Crystal	System	Method	Remark	Atoms-in-molecules (AIM) charge on Hf in the ground state [e]	Bader atomic charge q(Hf) in the core-hole final state, hole charge counted [e]
fluorinated monoclinic HfO2(001), with 7.6 bridging F per nm²	surface Hf atom (bonded to 4 O and 2 F, and to O of the adsorbate; 1.0 Å below the adsorbate-free surface's top heavy atom) beside intact adsorbed H2O, coverage 0.95 per nm²	r2SCAN on r2SCAN+rVV10 geometries	one of several forms of this termination; the surface is metastable, as it has a lower form	2.68	2.85